Task: estimate the B3LYP-D4/C-PCM with no outer waters result for [Pt(C3H4N2)2(H2O)2]²⁺(aq) (square planar, singlet, ligand bound by 2 ring N, protonated at ring N ×2; ligand, in any protonation state: pyrazole).
Answer: O–H bond length of the H with the most positive partial charge 0.975 Å, zero point energy E_ZP 522.0 kJ/mol and Pt coordination number 4

Q: What does r2SCAN-D4//ωB97X-D3(BJ) give for Nb(N(CH3)2)5 + H → Nb(CH3NCH2)(N(CH3)2)4 + H2 in the gas phase (remark: the same calculation in ωB97M-V missed its lab check on transition metals' reaction enthalpies)?
A: The ΔH of reaction at 298 K is -92.2 kJ/mol.

Task: estimate the r2SCAN+rVV10 result for the band of the symmetric C-H stretch of CH3 bonded to Si (2 modes per cell) at the reacting site after the step O-H* + SiMe3(NC4H8) → O-SiMe2(NC4H8)* + CH4 on amorphous SiO2 with 4.1 OH per nm² (1.5 nm² cell) (remark: not checked against measurements; one small patch, and a learned potential made the glass; the product may have lower forms).
Answer: IR intensity per cell with the field normal to the surface 0.9 km/mol

Task: estimate the optB86b-vdW on r2SCAN geometries result for In on N's site in NbN (space group P-6m2) (remark: not checked against measurements).
Answer: E_sol(In) vs. bulk In and N2 12.26 eV

Q: What does r2SCAN on r2SCAN+rVV10 geometries give for a C atom (bonded to 2 H, C and S) of intact adsorbed BuSH on F-terminated m-HfO2(-111) (18.3 F nm⁻²) (θ = 0.76 nm⁻²) (remark: the surface is metastable, as it has a lower form; a bond of the surface opens)?
A: The C Bader charge (ground state) is -0.09 e, the final-state Bader charge of C, including the core-hole charge is -1.07 e and the number of electrons gained by the adsorbate on core-hole formation from Bader analysis, which overestimates the charge transfer is 0.12.

Q: What does HSE06 on r2SCAN geometries give for an O atom (bonded to 1 Ga and 3 Zn; 2.88 Å from the defect) at an O vacancy with one H 2.6 Å away (charge -1; as H on metal; the missing O was bonded to 1 Ga and 3 Zn; the metals nearest to the vacant site are Ga at 1.5 Å, Zn at 1.7 Å, Zn at 1.8 Å, Zn at 3.0 Å and Ga at 3.3 Å) in amorphous In-Ga-Zn-O (In:Ga:Zn = 1:3:2) (remark: such values missed their lab check; a learned potential made the glass; metals trap two of the electrons, and in HSE06 such forms are almost never as stable as charge +1)?
A: The C_Q (e²qQ/h) of ¹⁷O is 4.13 MHz.

Q: What does r2SCAN+rVV10 give for Mn_4/F-TiN(111) (full F layer on the next N sites) (most stable horizontal arrangement) (remark: the program warned about an electronic state; an idealized termination)?
A: The shortest Mn-Mn bond length in the cluster is 2.65 Å, the shortest distance to a surface F atom is 2.22 Å, the sum of the Bader charges of the cluster atoms is 1.07 e, the net spin magnetization of the cluster by Hirshfeld partitioning is 8.8 Bohr magnetons and the E_adh (vs. isolated cluster at its as-adsorbed geometry, positive if bound) is 1.47 eV.

Q: What does GGA-PBEsol give for W substituting for Si at the coherent interface of C54 TiSi2(001) with O-terminated α-quartz SiO2(0001) (one solute atom per 0.59 nm², matched at 1:1 surface cells, rotated by 0.1°, SiO2 strained by -2.9% and -3.4%, with a the shortest axis and c the longest) (remark: the same calculation in r2SCAN missed its lab check; an idealized interface, with no sites tried inside the SiO2; may depend strongly on the coverage; the conductor would break within itself first; the fracture surfaces are metastable; the bare oxygen-rich face may have a lower form)?
A: The change in ideal work of separation per segregant atom, Rice-Wang thermodynamic model, segregant on the TiSi2 fracture surface (negative if embrittling) is -0.60 eV.

Q: What does r²SCAN give for an O atom (bonded to 2 Ga and 1 Zn; 2.78 Å from the defect) at an O vacancy holding one H (charge +1; as H on metal; the missing O was bonded to 4 Zn; nearest metals Zn at 2.0 Å, Zn at 2.0 Å, Zn at 2.9 Å, Zn at 2.9 Å and Zn at 3.3 Å) in amorphous In-Ga-Zn-O (In:Ga:Zn = 1:3:6) (remark: not checked against measurements; a learned potential made the glass; without the cell's charged background, about 0.2 eV higher per unit of positive charge; with the core hole its sign may differ)?
A: The initial-state O 1s core-level binding energy shift relative to the O average in the defect-free film is 0.32 eV and the O 1s binding energy shift in the initial-state approximation, relative to the same atom without the defect is 0.04 eV.

Task: estimate the r2SCAN on HSE06 geometries result for the complex formed by hafnium replacing zirconium and chlorine replacing oxygen in monoclinic zirconia (space group P2_1/c, No. 14) (charge 0, spin 1/2, on the O site with 3 Zr at a mean 2.09 Å, about C1 symmetry, nucleus: Zr with 7 O at 2.06 to 2.30 Å, 3.3 Å from the atom with the most spin) (remark: hardly checked against measurements for such a metal; much of the isotropic part may be the PAW potential's error; the isotropic part is numerically unsure by about 3 MHz; the orbital term is left out, and may be large; the isotropic part lacks core polarization; in a test radical the isotropic part was over 25% off the all-electron value).
Answer: isotropic hyperfine parameter a for zirconium-91 4.91 MHz

Q: What does r²SCAN give for phosphorus replacing nitrogen in wurtzite aluminum nitride (charge state +4) (remark: metastable, as the same atoms form a lower defect)?
A: The Q_N (Bader, single atom at r = 3.0 Å from the defect centre) is -2.37 e, the q_Bader(N) averaged over 2 atoms 3.1 Å from the defect center is -2.38 e, the Q_Al (Bader, single atom at r = 3.2 Å from the defect centre) is 2.40 e, the Q_N (Bader, single atom at r = 3.3 Å from the defect centre) is -2.37 e, the Q_Al (Bader, single atom at r = 3.3 Å from the defect centre) is 2.40 e and the Q_N (Bader, single atom at r = 3.4 Å from the defect centre) is -2.39 e.

Q: What does r2SCAN molecular dynamics give for the recoil ejection of H from the surface of H/Si(111) (initially one H atop each surface Si) with 1.7 × 10¹⁴ cm⁻² of added HCl (one trajectory with 4.131 eV imparted along the outward normal to the topmost atom, H, held to the surface by 1 H-Si bond, 1.15 nm² surface cell at 0 K)?
A: The mag. moment on the H (atomic spheres, 1.98 fs) is 0.00 Bohr magnetons, the mag. moment on the H (atomic spheres, 4.34 fs) is 0.00 Bohr magnetons, the mag. moment on the H (atomic spheres, 7.51 fs) is 0.28 Bohr magnetons, the mag. moment on the H (atomic spheres, 11.71 fs) is 0.34 Bohr magnetons and the mag. moment on the H (atomic spheres, 18.8 fs) is 0.37 Bohr magnetons.

Q: What does optB88-vdW//rev-vdW-DF2 give for the reaction N2H4* → 2 NH2* on Ru(0001) precovered with 2.9 tmm per nm² (1.02 nm² cell, tmm: trimethylenemethane) (remark: the same calculation in rev-vdW-DF2 missed its lab check on clean surfaces' barriers)?
A: The reaction barrier measured from the adsorbed reactant is 0.33 eV, the reverse barrier referenced to the products adsorbed separately is 2.10 eV and the TS energy shift, covered minus clean surface, gas-referenced is 1.16 eV.

Task: estimate the HSE06 on r2SCAN geometries result for a Zn atom (bonded to 4 O at 1.90 to 2.10 Å) in amorphous In-Ga-Zn-O (In:Ga:Zn = 2:1:3) (pristine, quenched model 3) (remark: such values missed their lab check; a learned potential made the glass).
Answer: ⁶⁷Zn quadrupolar coupling constant C_Q 30.9 MHz

Task: estimate the r2SCAN+rVV10 result for the reaction Si-H + H2S → Si-SH + H2 of one molecule with one Si-H bond in hydrogenated amorphous Si network (H12Si108) in which 10% of the atoms are H (scissile Si–H bond of 1.5 Å, picked for low TS energy, attacked Si bound to 1 H and 3 Si, leaving H bound to 1 Si) (remark: not checked against measurements; a learned potential made the glass; other bonds change too; some cells of the glass have a lower form).
Answer: reactant complex energy with respect to the isolated molecule and the empty glass -0.32 eV

Q: What does r2SCAN+rVV10 give for initially clean rutile SnO2(110) with 7.0 adsorbed HBr molecules per nm² (cell area 1.29 nm²) (remark: a rebuilt layer, which a real surface needn't reach; sensitive to the slab's thickness)?
A: The shift of the vacuum level from the unmodified surface, relative to the potential deep in the slab is 1.19 eV.

Task: estimate the r²SCAN result for an In atom (neighbours O at 2.05, 2.05, 2.12, 2.16 and 2.31 Å; nearest metal Zn at 2.89 Å; 2.26 Å from the defect) at an O vacancy (charge +2; the missing O was bonded to 3 In and 1 Zn; nearest metals In at 2.3 Å, Zn at 2.4 Å, In at 2.7 Å, In at 2.8 Å and In at 3.0 Å) in amorphous In-Zn mixed oxide with a molar In-to-Zn ratio of 2:1 (remark: such values missed their lab check, which had only other elements; a learned potential made the glass; includes a lasting rearrangement of the glass).
Answer: quadrupole coupling constant C_Q of ¹¹⁵In -252 MHz and electric field gradient asymmetry parameter 0.52

Q: What does LC-ωPBE-D3(BJ)/SMD//B3LYP-D4 give for the wet-etch step in which aqueous F⁻ breaks the Hf-O bond of the HfO2 cluster model Hf(OH)3-OHf(OH)3 (plus 3 explicit H2O, etchant conc. 1 M, route beginning with attachment of the incoming group to the metal) (remark: this method missed its lab check; the change with temperature is unreliable; the metal has fewer neighbors than in many solids, so may react far more easily than its film; the metal may hold too few waters; ωB97M-V's barriers on metals are below measured ones; forms with a further bridge, which can be much lower, were left out)?
A: The log₁₀(k_TST/s⁻¹) per bond (80 °C, [etchant] = 1 M) is 3.9.

Task: estimate the r2SCAN+rVV10 on rev-vdW-DF2 geometries result for an ordered monolayer of the phosphonic acid C6H2F5O3P (R-PO(OH)2 → RPO3H* + H*, R = pentafluorophenyl, H* on a surface anion) on bare GaN(10-10) surface (remark: this kind of calculation missed its lab check; at one density or more, protons moved, so the layer isn't quite the equation's product).
Answer: grafting density giving the lowest per-molecule energy (of 2.43, 3.04 and 4.06) 3.04 molecules/nm²

Task: estimate the r2SCAN+rVV10 on rescaled r2SCAN geometries result for C trapped at a vacancy of Nb in Nb2N (space group P-31m) (C next to 5 Nb and 2 N, including the vacancy's formation, C taken from CH4 with release of H2, removed Nb referred to the pure element) (remark: not checked against measurements; a site further from the vacancy may bind it more).
Answer: E_sol (no ZPE) 3.79 eV and solution energy E_sol with r²SCAN ZPE 3.23 eV

Q: What does r²SCAN give for an O atom (bonded to 2 In and 1 Ga at 1.87 to 2.13 Å) in amorphous In-Ga mixed oxide with a molar In-to-Ga ratio of 1:1 (pristine, quenched model 7) (remark: such values missed their lab check; a learned potential made the glass)?
A: The C_Q (e²qQ/h) of ¹⁷O is 4.35 MHz and the electric field gradient asymmetry parameter is 0.30.

Task: estimate the r2SCAN+rVV10 result for ZrCl4 adsorbate on a bare diamond(100) slab, symmetric (2×1) dimer reconstruction (coverage 0.99 × 10¹⁴ cm⁻², molecular state) (remark: partly dissociated, with a bond stretched by over 18%).
Answer: shortest Zr_ads–C_surf bond distance 2.23 Å, shortest Cl_ads–C_surf bond distance 1.82 Å and largest change in Zr-Cl bond length on adsorption 0.443 Å

Task: estimate the RPBE-D3//r2SCAN+rVV10 result for HBr adsorbed on clean zinc-blende ZnS(110) (coverage 0.82 × 10¹⁴ cm⁻², molecular state) (remark: the same calculation in r2SCAN+rVV10 missed its lab check; at best metastable, as a reacted form is lower in r2SCAN+rVV10).
Answer: E_ads (negative for stable adsorption) -0.31 eV

Task: estimate the r²SCAN result for a Ga atom (neighbours O at 1.81, 1.83, 1.84 and 1.89 Å; nearest metal Ga at 3.01 Å; 4.98 Å from the defect) at an O vacancy holding one H (charge 0; as H on metal; the missing O was bonded to 2 Ga and 1 Zn; nearest metals Ga at 1.7 Å, Ga at 1.9 Å, Zn at 2.0 Å, Zn at 3.1 Å and Ga at 3.3 Å) in amorphous Ga-Zn oxide (Ga:Zn = 2:1) (remark: not checked against measurements; a learned potential made the glass; it may ionize in a larger cell; this method's Ga and In couplings were 30 to 70% too small in two measured radicals; the isotropic part lacks core polarization; this form is never the stable one in HSE06).
Answer: isotropic hyperfine parameter for ⁶⁹Ga 185 MHz, gallium-69 principal hyperfine value of least magnitude 181 MHz, principal ⁶⁹Ga hyperfine coupling constant of intermediate magnitude 181 MHz and largest-magnitude ⁶⁹Ga A-tensor principal component 193 MHz